Simulation summary

formula	symmetry	theory	result
ThB2C	No. 166	r²SCAN+rVV10, from the optical spectrum	intraband plasma energy ħω_p 3.94 eV
HfAl6	Cmmm	r2SCAN	net magnetization 0.0 μB/atom
NaBaIrH6	No. 216	PBEsol	average volume per atom 13 A^3/atom
Ca2MgCd2	No. 127	r2SCAN	solar absorptance of a flat surface 23 %; −ε′/ε″ (633 nm) 1.98; reflectivity at 633 nm 80 %; light transmittance τ_v of a layer of thickness 10 nm under daylight illumination 51 %
Ag2HgGeSe4	Pmn21	HSE06	calculated lowest direct bandgap 0.58 eV
Pt3CdAl2	No. 191	r2SCAN	ρ 11.60 g/cm3; formation energy ΔE_cp relative to the most competing phases 125 meV atom⁻¹; cohesive energy 5.00 eV atom⁻¹; density of states at the Fermi level 0.28 per eV per atom
NaSn2N3	No. 36	r²SCAN+rVV10	m_e* 0.19 m_e
Bi2O2(CN2)	No. 64	r²SCAN, of the electrons alone, at long wavelengths	birefringence magnitude 0.301; real part of the refractive index 2.620